With DFT (r2SCAN), we obtain for the (103) surface of Pd-Cu-Au compound PdCu$_{3}$Au$_{4}$ (P4/mmm) a WF of 4.95 eV.
Calculations on the (113) surface of lutetium silver antimonide LuAgSb$_{2}$ (P4/nmm) with DFT (r2SCAN) yield a WF of 4.50 eV.
Calculations on the (0001) surface of lanthanum aluminum germanide LaAl$_{2}$Ge$_{2}$ (P$\bar{3}$m1) with r2SCAN+rVV10 yield a WF of 4.28 eV.
Calculations on the (001) D0a NbPt$_{3}$ surface with DFT (PBEsol) yield a WF of 5.33 eV.
Calculations on the (001) surface of thorium manganese germanide ThMn$_{2}$Ge$_{2}$ (I4/mmm) with DFT (r2SCAN) yield a WF of 2.82 eV.
With DFT (r2SCAN), we obtain for the (110) surface of Mg3RhIn (Cmcm) a WF of 3.59 eV.
With DFT (r2SCAN), we obtain for the (101) surface of Pt-Cu-Al compound Pt$_{2}$CuAl (P4/mmm) a WF of 4.68 eV.
With DFT (r2SCAN), we obtain for the (01$\bar{1}$5) Sc$_{4}$P$_{3}$Te surface (R$\bar{3}$m) a WF of 3.92 eV.
With DFT (r2SCAN), we obtain for the (100) surface of Y-Ru compound Y$_{5}$Ru$_{2}$ (C2/c) a WF of 2.57 eV.
Calculations on the (111) surface of Nb-Ir compound NbIr$_{5}$ (Cmmm) with DFT (r2SCAN) yield a WF of 4.81 eV.
With DFT (r2SCAN), we obtain for the (001) surface of Mo-Pt compound MoPt$_{2}$ (Immm) a WF of 5.47 eV.
Calculations on the (100) surface of platinum bismuth antimonide PtBiSb (P2$_{1}$3) with RPBE yield a WF of 4.24 eV.
Calculations on the (11$\bar{1}$) surface of scandium zirconium nitride ScZr$_{5}$N$_{4}$ (C2/m) with DFT (PBEsol) yield a WF of 2.98 eV.
With DFT (r2SCAN), we obtain for the (001) surface of YAgSb2 (P4/nmm) a WF of 4.82 eV.
Calculations on the (10$\bar{1}$7) surface of barium copper germanide BaCu$_{4}$Ge$_{2}$ (R$\bar{3}$m) with DFT (r2SCAN) yield a WF of 3.78 eV.
With r2SCAN+D4, we obtain for the (001) surface of yttrium carbide Y$_{3}$C (Immm) a WF of 2.94 eV.
Calculations on the (30$\bar{3}$1) surface of Nd-Dy compound Nd$_{3}$Dy (P6$_{3}$/mmc) with r2SCAN+rVV10 yield a WF of 3.12 eV.
With DFT (r2SCAN), we obtain for the (10$\bar{1}$2) surface of strontium nickel germanide SrNi$_{3}$Ge$_{2}$ (P6$_{3}$/mmc) (treated as non-magnetic) a WF of 3.80 eV.
With DFT (r2SCAN), we obtain for the (100) surface of Fe4Pd5 (I4/mmm) a WF of 4.44 eV.
Calculations on the (001) surface of barium iridium oxide Ba$_{2}$IrO$_{4}$ (I4/mmm) with DFT (r2SCAN) yield a WF of 1.92 eV.
Calculations on the (110) surface of Mg3RhSn (Cmcm) with DFT (PBEsol) yield a WF of 3.52 eV.
With r2SCAN+rVV10, we obtain for the (100) surface of manganese niobium selenide MnNbSe$_{5}$ (P2$_{1}$/m) a WF of 4.80 eV.
Calculations on the (210) surface of Nb-Fe-Rh compound Nb$_{6}$FeRh (Pm$\bar{3}$) with DFT (r2SCAN) yield a WF of 4.05 eV.
With r2SCAN+rVV10, we obtain for the (111) surface of La2InTe (Cmcm) a WF of 3.19 eV.